DFT results

* ReFe3 (space group P63/mmc), Cd substituting for Re, 16.7% Cd: DFT-PBEsol density of states N(E) averaged over approximately E_F ± 0.4 eV 1.200 states/eV per atom, spin polarisation of the electronic states near the Fermi level -9.02 %, net μ_spin per cell 6.765 μ_B, maximum spin magnetic moment on a single atom 0.687 μ_B
* filled skutterudite Os4LaP12, substitutional As impurity at the P site, 1 of 24 replaced: TPSS (remark: doubtful) density of states N(E) averaged over approximately E_F ± 0.4 eV 0.233 states/eV per atom
* WNbS2Se2 (space group P-6m2, No. 187): DFT (LDA) density of states N(E) averaged over approximately E_F ± 0.4 eV 0.421 states/eV per atom
* MoTiS2Se2 (space group P-6m2, No. 187), substitutional In impurity at the Ti site, 1 of 4 replaced: PBE+D3(BJ) density of states N(E) averaged over approximately E_F ± 0.4 eV 0.344 states/eV per atom
* AlIrCu (space group Pmmm, No. 47), neutral Al vacancy, cell size N_atoms = 24: DFT-PBE density of states N(E) averaged over approximately E_F ± 0.4 eV 0.417 states/eV per atom
* In2Ga4PSb5 (space group Pm), Te substituting for Sb (site 2 of 5), 1 in 10: r²SCAN+SOC density of states N(E) averaged over approximately E_F ± 0.4 eV 0.119 states/eV per atom
* TaHfC2 (space group R-3m, No. 166): DFT (LDA) density of states N(E) averaged over approximately E_F ± 0.4 eV 0.267 states/eV per atom
* VTa3 (space group P2/m, No. 10), biaxially strained by -0.8% in the (001) plane ({211} in cubic notation): BLYP density of states N(E) averaged over approximately E_F ± 0.4 eV 1.400 states/eV per atom
* Hf2CN (space group R-3m, No. 166), neutral Hf vacancy, cell size N_atoms = 28: DFT-PBE density of states N(E) averaged over approximately E_F ± 0.4 eV 0.149 states/eV per atom
* ZrMoS4 (space group P-6m2): MS2 density of states N(E) averaged over approximately E_F ± 0.4 eV 0.165 states/eV per atom
* CrMo2TaN4 (space group P-6m2, No. 187): AM05 density of states N(E) averaged over approximately E_F ± 0.4 eV 0.462 states/eV per atom
* AuPd (space group R-3m, No. 166), neutral Au vacancy, biaxially strained by +1% in the (0001) plane ({111} in cubic notation), cell of 32 atoms: DFT-PBEsol density of states N(E) averaged over approximately E_F ± 0.4 eV 0.722 states/eV per atom
* Si2CGe (space group P-4m2, No. 115): DFT (LDA) density of states N(E) averaged over approximately E_F ± 0.4 eV 0.168 states/eV per atom
* Ni4As3Bi (space group Pmm2): revTPSS density of states N(E) averaged over approximately E_F ± 0.4 eV 0.631 states/eV per atom
* Al3B3N3Sb2P (space group P-62m): PBE+D3(BJ) (remark: doubtful) density of states N(E) averaged over approximately E_F ± 0.4 eV 0.069 states/eV per atom
* NbTi2Hf2C5 (space group Imm2, No. 44): r²SCAN+rVV10 density of states N(E) averaged over approximately E_F ± 0.4 eV 0.197 states/eV per atom